{"compound": "thallium mercury bromide (Tl2HgBr2)", "space_group": "P2_1/m", "method": "r2SCAN+rVV10", "mean energy of the filled bromine 4p states measured from the valence band edge [eV]": -2.48}
{"compound": "C4H8AsOPS2", "space_group": "P-1", "method": "r2SCAN+rVV10", "stiffness coefficient c45 [GPa]": -1.9, "stiffness coefficient c46 [GPa]": 2.6, "stiffness coefficient c56 [GPa]": 3.0}
{"compound": "Cs2CaMnI6", "space_group": "P-3m1", "method": "r2SCAN+U+rVV10", "valence-band separation Ev1 − Ev2 within the VBM spin channel [eV]": 0.10}
{"compound": "Sr-Pt-Ga compound Sr3PtGa2", "space_group": "Pnma", "method": "r²SCAN", "density of states at the Fermi level with spin-orbit coupling [per eV per atom]": 0.79}
{"compound": "indium chromium titanium fluoride (In2CrTiF8)", "space_group": "P-1", "method": "r2SCAN+U+rVV10", "conduction-band effective mass along the [101] axis [mₑ]": 1.7, "effective mass of electrons at an angle of 7° to [10−1] [mₑ]": 7.2, "electron effective mass at 5° from the normal to the ac plane [mₑ]": 30}
{"compound": "La-Rh-Pt compound La7RhPt4", "space_group": "Cm", "method": "r²SCAN", "principal EFG component Vzz at the Rh site [×10²¹ V/m²]": -0.70, "EFG asymmetry parameter η at the Rh site": 0.76}
{"compound": "F6Ge3O9Yb4", "space_group": "Cmcm", "method": "r²SCAN", "absolute value of the spin moment μS at the Yb site (SOC included) [Bohr magnetons]": 0.88, "total spin moment M_spin with spin–orbit coupling (SOC) [μB per formula unit]": 3.67}
{"compound": "Cs5PdAs2", "space_group": "P63/mmc", "method": "r2SCAN+rVV10", "dNN(Pd–As) [angstrom]": 2.44, "dNN(Cs–Pd) [angstrom]": 3.53, "dNN(Cs–As) [angstrom]": 3.57}